A Ga atom (bonded to 6 O; 3.91 Å from the defect) at an O vacancy holding one H (charge +1; as H on metal; the missing O was bonded to 3 In and 1 Ga; nearest metals In at 1.9 Å, In at 2.1 Å, Ga at 2.4 Å, In at 2.4 Å and Ga at 3.3 Å) in amorphous InGaZnO4 was studied in HSE06 on r2SCAN geometries (remark: such values missed their lab check; a learned potential made the glass; includes a lasting rearrangement of the glass), where its ⁷¹Ga NMR quadrupolar coupling parameter C_Q equals 21.1 MHz.